CaCu5-type Cu5La by SCAN → density of states within about 0.4 eV of the Fermi level 0.582 states/eV per atom